First-principles data

compound; case; functional; remark; result
SiN* dissociation to N* and Si* on the Al-terminated θ-CuAl₂(001) surface; -; harmonic transition-state theory on r2SCAN+rVV10//rev-vdW-DF2; "the same calculation in rev-vdW-DF2 missed its lab check on barriers; the saddle has no imaginary mode on a rigid slab"; "log10 of the forward rate constant in s⁻¹ at 200 °C 8.3; log10 of the forward rate constant in s⁻¹ at 300 °C 9.2; log10 of the forward rate constant in s⁻¹ at 400 °C 9.8; log10(k_rev/s⁻¹) at 300 °C, per site at unit coverages 1.1"
reaction RhCp(CO)2* → RhCp(CO)* + CO* on Rh(111) precovered with 5.1 H per nm²; 1.57 nm² cell; harmonic transition-state theory on rev-vdW-DF2; "this method missed its lab check on clean surfaces' barriers; may be too fast, as any rise to the separated fragments isn't counted"; "log10 of the forward rate constant in s⁻¹ at 200 °C 11.9; log10 of the forward rate constant in s⁻¹ at 300 °C 12.0; log10 of the forward rate constant in s⁻¹ at 400 °C 12.1; log10 of the unblocked reaction probability per gas-surface encounter at 300 °C (no blocking by the layer) 0.0"
BHN(CH₃)₂* → N(CH₃)₂* + BH* on W(110); -; harmonic transition-state theory on rev-vdW-DF2; this method missed its lab check on barriers; "log10 of the forward rate constant in s⁻¹ at 200 °C 0.4; log10 of the forward rate constant in s⁻¹ at 300 °C 2.6; log10 of the forward rate constant in s⁻¹ at 400 °C 4.2; log10(k_rev/s⁻¹) at 300 °C, per site at unit coverages 4.7"
reaction Ru(acac)2(CO)2* → Ru(acac)(CO)2* + acac* on Ru(0001) precovered with 1.9 acac per nm²; 1.59 nm² cell, acac: acetylacetonate; harmonic transition-state theory on RPBE//rev-vdW-DF2; "a lower path may have been missed; DFT didn't follow the whole path; may be too fast, as any rise to the separated fragments isn't counted; the reactant is unbound in this method, so this means little"; "log10 of the forward rate constant in s⁻¹ at 200 °C 4.7; log10 of the forward rate constant in s⁻¹ at 300 °C 6.4; log10 of the forward rate constant in s⁻¹ at 400 °C 7.5"
the reaction Ta(NH3)Cl3* → Ta(HCl)(NH2)Cl2* on N-terminated ε-TaN(10-11); -; harmonic transition-state theory on optB88-vdW//rev-vdW-DF2; the same calculation in rev-vdW-DF2 missed its lab check on barriers; "log10 of the forward rate constant in s⁻¹ at 200 °C -9.7; log10 of the forward rate constant in s⁻¹ at 300 °C -5.9; log10 of the forward rate constant in s⁻¹ at 400 °C -3.2; base-10 logarithm of the reverse reaction rate constant in s⁻¹ at 300 °C 5.4"
reaction NH3* + O* → NH2* + OH* on Ni/Si-terminated NiSi(010) (axes b < a < c); -; harmonic transition-state theory on optB88-vdW//rev-vdW-DF2; the same calculation in rev-vdW-DF2 missed its lab check on barriers; "log10 of the site-normalized forward rate constant in s⁻¹ at unit coverages, 200 °C 7.3; log10 of the site-normalized forward rate constant in s⁻¹ at unit coverages, 300 °C 8.2; log10 of the site-normalized forward rate constant in s⁻¹ at unit coverages, 400 °C 8.8; log10(k_rev/s⁻¹) at 300 °C, per site at unit coverages 9.4"
reaction Mo((CH3)3CN)2(N(CH3)2)2* + H* → Mo((CH3)3CN)2(N(CH3)2)* + HN(CH3)2* on Mo(110); -; harmonic transition-state theory on RPBE//rev-vdW-DF2; only an estimate, as no saddle converged; "log10 of the site-normalized forward rate constant in s⁻¹ at unit coverages, 200 °C -2.4; log10 of the site-normalized forward rate constant in s⁻¹ at unit coverages, 300 °C 0.4; log10 of the site-normalized forward rate constant in s⁻¹ at unit coverages, 400 °C 2.4; log10(k_rev/s⁻¹) at 300 °C, per site at unit coverages -5.6"
decomposition of surface-bound CH₃CH₂CHC to surface-bound CH₃CHCHC and hydrogen adatom on Ir(211); -; harmonic transition-state theory on rev-vdW-DF2; this method missed its lab check on barriers; "log10 of the forward rate constant in s⁻¹ at 200 °C 7.9; log10 of the forward rate constant in s⁻¹ at 300 °C 8.8; log10 of the forward rate constant in s⁻¹ at 400 °C 9.4; log10(k_rev/s⁻¹) at 300 °C, per site at unit coverages 2.8"